DFT results

α-quartz GeO2 in No. 152, substitutional Ti on the Ge site, charge +1, spin 1/2, about C1 symmetry, nucleus: Ge with 4 O at 1.73 to 1.76 Å, 4.36 Å from the atom with the most spin by DD-PBE0 on HSE06 geometries (remark: a lower, rearranged state exists) => e²qQ/h of ⁷³Ge -17.8 MHz, atomic spin population (Voronoi partitioning) 0.000 electrons